Simulation summary

Within DFT (PBEsol), AlSnSr (P-6m2) is found to have a single-crystal elastic constant C13 of 16.16 GPa, a single-crystal elastic constant C33 of 56.28 GPa, a single-crystal elastic constant C44 of 29.79 GPa, a Poisson's ratio νH in the Hill approximation of 0.218, a polycrystalline longitudinal elastic wave velocity vl of 4.249 km s⁻¹ and a speed of sound (shear waves, polycrystal) of 2.552 km s⁻¹. Cu4PtTa (F-43m) was studied in DFT (PBEsol), where its room-temperature resistivity equals 45 μΩ·cm.